crystal & functional & remark & energy of the substitutional Zr above the most stable state of Zr there [eV] & energy of the pair of substitutional Zr and a vacancy on Ru sites above the most stable state of Zr there [eV] \\
\hline
Zr grain-boundary diffusion in the (101̄2)[12̄10] symmetric tilt GB of HCP Ru & r²SCAN & this method missed its lab check & 0.00 & 1.22 \\